{"compound": "free-standing ZrO2 slab (parent phase: polar orthorhombic Pca21, orientation: (111), cation layers: 5)", "system": "polar axis: c, surface substitution: one O by 2 F, substitutions per face: 2, cell area: 46 Å²", "method": "LDA on r²SCAN+rVV10 geometries", "remark": "not checked against measurements; includes the effect of the field from its faces' net charge; it may have no barrier to the lower form; only metastable", "surface excess energy per unit area, averaged over the top and bottom surfaces and referenced to the crystal and free HF and H2O at 0 K [J/m2]": 0.000, "energy with respect to the bulk monoclinic (P21/c) phase and isolated HF and H2O molecules at 0 K [meV per cation]": 40.2, "substitution energy per O replaced with 2 F, relative to the clean slab, with HF as reactant and H2O as by-product (negative if exothermic) [eV]": -2.190}
{"compound": "clean (100) surface of Si0.5Ge0.5 with a p(2×2) arrangement of buckled dimers", "system": "one impact of a neutral 50 eV Ar atom, incident at 75° from the normal, on a line that passes 1.98 Å from Ge at the top and 1.95 Å from Si 0.9 Å below the top, slab at 0 K, depths below the host's highest atom, negative above it", "method": "r²SCAN molecular dynamics", "remark": "one trajectory, not a mean", "rise in potential energy 26.3 fs into the simulation [eV]": 1.97, "rise in potential energy 30.6 fs into the simulation [eV]": 0.88, "rise in potential energy 50.2 fs into the simulation [eV]": 4.07, "rise in potential energy 69.2 fs into the simulation [eV]": 1.48, "rise in potential energy 94.7 fs into the simulation [eV]": 1.94, "rise in potential energy 116 fs into the simulation [eV]": 0.98}
{"compound": "BN", "space_group": "F-43m", "system": "O on N's site next to a vacancy of N, in its lowest form at each charge", "method": "r2SCAN", "remark": "the pair may not be bound; not checked against measurements", "defect relaxation volume in charge state +2 at EF = E_VBM [Å^3]": 0.2, "relaxation volume in charge state +2 with the Fermi level at the conduction band minimum [Å^3]": 1.2, "biaxial strain coefficient of the defect formation energy ((001) plane, tensile positive), lowest value over all orientations, charge state +2, Fermi energy at the valence-band edge [meV/%]": -14, "(dE_f/dε_∥)_max over orientations, (001) biaxial strain, tension positive, q = +2, EF = E_VBM [meV/%]": -2, "dE_f/dε for uniaxial stress ∥ [110] (ε > 0 in tension, q = +2, EF = E_VBM, min. over orientations) [meV/%]": -15, "max. dE_f/dε over orientations (uniaxial stress ∥ [110], tensile ε > 0, q = +2, EF = E_VBM) [meV/%]": 6}
{"compound": "*CH4 → *CH3 + *H on the Co/Si-terminated CoSi(100) facet", "method": "harmonic transition-state theory on RPBE//rev-vdW-DF2", "common logarithm of the rate constant of the back reaction in s⁻¹ per site, at 300 °C and unit coverages": 9.3, "log10 of the reactive sticking coefficient at 300 °C": -9.9}
{"compound": "amorphous SiO2 surface with 1.4 free OH/nm²", "system": "etch step (*O)3Si(OH) + HF(g) → (*O)3SiF + H2O(g) (HF replacing OH), reaction site: Si, initial bonds to O: 1.62, 1.64, 1.64 and 1.66 Å, bond broken: 1.62 Å, cell area: 1.45 nm²", "method": "r²SCAN+rVV10", "remark": "one patch of a glass that a learned potential made; one site of one small amorphous model; other bonds change too; the surface is metastable, as it has a lower form", "highest occupied orbital energy ε_HOMO of the slab relative to E_vac (post-step, any volatile product removed) [eV]": -8.04, "lowest unoccupied energy level of the slab relative to vacuum after the reaction step and removal of any gaseous product [eV]": -2.21, "post-reaction outward dipole of the simulation cell minus that of the pre-reaction surface (any gas-phase product excluded) [e Å]": -0.01}
{"compound": "a vacancy of O at the 180° domain wall on (110) in polar orthorhombic (Pca21) Hf0.5Zr0.5O2", "system": "with the tetragonal pattern reversed and the polar layers in register, cations ordered in planes that alternate along c, charge 0, defect at (0.25, 0.75, 0.25) of the non-polar parent's cell, 3-fold O site, one defect per 74 Å² of wall", "method": "r²SCAN on r²SCAN+rVV10 geometries", "remark": "not checked against measurements", "defect–domain-wall binding energy (positive = attractive) [eV]": 0.302, "unsigned energy difference of the defect between the two domains [eV]": 0.002}
{"compound": "the aqueous oxidation of the Si-Si bond of SiH3-SiH3 (a cluster model of silicon) by H2SO5", "system": "3 further explicit waters, etchant at 1 mol/L, its parts already together, one-step oxidation", "method": "ωB97M-V/SMD//B3LYP-D4", "remark": "this method missed its lab check; the change with temperature is unreliable", "Δ‡G at 80 °C (greatest increase from the reactants or any preceding local minimum) [kJ/mol]": 144.6, "decadic logarithm of the Eyring–Polanyi rate per bond in s⁻¹ at 80 °C with the pre-formed etchant complex at 1 mol dm⁻³": -8.5, "Δ‡G at 130 °C (greatest increase from the reactants or any preceding local minimum) [kJ/mol]": 152.2, "decadic logarithm of the Eyring–Polanyi rate per bond in s⁻¹ at 130 °C with the pre-formed etchant complex at 1 mol dm⁻³": -6.8}
{"compound": "substitutional Fe on the Al site at the 180° domain wall lying in the (11-20) plane of wurtzite AlN", "system": "armchair inversion domain boundary, charge state 0, one defect per 107 Å² of wall area", "method": "r²SCAN on r²SCAN+rVV10 geometries", "remark": "not checked against measurements", "defect–domain-wall binding energy (positive = attractive) [eV]": 0.006, "unsigned energy difference of the defect between the two domains [eV]": 0.000}